Calculations on Fe migration by the interstitial mechanism in W (Pm-3n) with optB86b-vdW on r²SCAN geometries (remark: the same calculation in r2SCAN missed its lab check) yield a highest transition-state energy, with the substitutional dopant as the zero of energy of 4.81 eV.

Calculations on interstitial palladium diffusion in titanium (#194) with r2SCAN (remark: this method missed its lab check; a lower path may be missing) yield a highest transition-state energy, with the substitutional dopant as the zero of energy of 2.42 eV.